An O atom (bonded to 2 In, 1 Ga and 1 Zn; 3.59 Å from the defect) at interstitial H (charge -1; as a hydroxyl; nearest metals Ga at 2.6 Å, In at 2.7 Å, In at 2.7 Å, In at 2.9 Å and Zn at 3.0 Å) in low-density a-InGaZnO4 model with ρ = 5.24 g·cm⁻³ was studied in DFT-r2SCAN (remark: such values missed their lab check; a learned potential made the glass; metals trap two of the electrons, and in HSE06 such forms are almost never as stable as charge +1; includes a lasting rearrangement of the glass), where its ¹⁷O quadrupolar coupling constant C_Q equals -2.15 MHz and its asymmetry parameter η of the electric field gradient tensor equals 0.77.